Q: What does r²SCAN give for monoclinic Ti2Nb3Sn2 (C2/m)?
A: The computed band gap with SOC is 0.00 eV.

Q: What does r²SCAN+rVV10 give for rhombohedral Y8PdTe4Se3 (R-3m)?
A: The computed band gap with SOC is 0.00 eV.

Q: What does r²SCAN give for tetragonal Y2Au2Sn (P42/mnm)?
A: The computed band gap with SOC is 0.00 eV.

Q: What does r²SCAN+rVV10 give for cubic UBi (Pm-3m)?
A: The computed band gap with SOC is 0.00 eV.

Q: What does r²SCAN give for La5Ge2Bi (I4/mcm)?
A: The computed band gap with SOC is 0.00 eV.

Task: estimate the r²SCAN+rVV10 result for hexagonal Tl5Ca3Cl12 (P-62m).
Answer: computed band gap with SOC 0.00 eV

Q: What does r²SCAN give for orthorhombic Co2Pt7 (Fmmm)?
A: The computed band gap with SOC is 0.00 eV.

Q: What does r²SCAN+rVV10 give for rhombohedral As4Te3 (R-3m)?
A: The computed band gap with SOC is 0.00 eV.

Task: estimate the HSE result for Na4In3AlS8 (R-3m).
Answer: computed band gap with SOC 2.73 eV

Q: What does HSE give for monoclinic BaTe6 (P21/m)?
A: The computed band gap with SOC is 0.00 eV.

Task: estimate the r²SCAN result for V5W2Mo5 (C2/m).
Answer: computed band gap with SOC 0.00 eV

Q: What does HSE give for tetragonal Zr2CoNiSb2 (I-42d)?
A: The computed band gap with SOC is 0.00 eV.

Task: estimate the HSE result for rhombohedral BaZr4Te8 (R-3m).
Answer: computed band gap with SOC 0.00 eV

Q: What does HSE give for tetragonal ordered LaNi2Sb1.5P0.5 (P-4m2)?
A: The computed band gap with SOC is 0.00 eV.

Task: estimate the r²SCAN result for tetragonal MgTa2Pd9 (I4/mmm).
Answer: computed band gap with SOC 0.00 eV

Task: estimate the HSE result for monoclinic Ca2InSbP (P21/m).
Answer: computed band gap with SOC 0.00 eV

Q: What does r²SCAN give for PtCu4Au3 (I4/mmm)?
A: The computed band gap with SOC is 0.00 eV.

Task: estimate the r²SCAN result for tetragonal Ca2IrZnN (P4/mmm).
Answer: computed band gap with SOC 0.00 eV

Q: What does HSE give for trigonal W2MoTe4S2 (P3m1)?
A: The computed band gap with SOC is 0.00 eV.

Task: estimate the r²SCAN result for Ni3Te4 (Fd-3m).
Answer: computed band gap with SOC 0.00 eV

Q: What does HSE give for cubic Rh3Sb (Pm-3m)?
A: The computed band gap with SOC is 0.00 eV.

Q: What does r²SCAN give for orthorhombic TiV14W (Cmmm)?
A: The computed band gap with SOC is 0.00 eV.

Task: estimate the r²SCAN+rVV10 result for tetragonal Sn4AsSe3 (I4/mmm).
Answer: computed band gap with SOC 0.00 eV

Q: What does HSE give for orthorhombic Ba2SnBi2 (Immm)?
A: The computed band gap with SOC is 0.00 eV.

Q: What does r²SCAN give for monoclinic Ti4Mo2C3Sb3 (C2/c)?
A: The computed band gap with SOC is 0.00 eV.

Q: What does r²SCAN give for orthorhombic Nb13Pt3 (Amm2)?
A: The computed band gap with SOC is 0.00 eV.

Q: What does r²SCAN give for cubic Ba2EuCmO6 (Fm-3m)?
A: The computed band gap with SOC is 0.00 eV.

Q: What does r²SCAN give for LiLaTl2 (Fm-3m)?
A: The computed band gap with SOC is 0.00 eV.

Task: estimate the r²SCAN result for CaAuAl6 (P4/mmm).
Answer: computed band gap with SOC 0.00 eV

Task: estimate the r²SCAN result for tetragonal Zr4Ta3 (I4/mmm).
Answer: computed band gap with SOC 0.00 eV

Q: What does r²SCAN give for rhombohedral VW7 (R-3m)?
A: The computed band gap with SOC is 0.00 eV.

Q: What does r²SCAN give for ScHfRhZn (P4mm)?
A: The computed band gap with SOC is 0.00 eV.